{"compound": "ordered InSe0.5S0.5", "space_group": "P3m1", "system": "neutral Se vacancy (VSe)", "method": "r2SCAN+rVV10 with the RPA's correction", "RPA-corrected E_f(V_Se) [eV]": 2.59}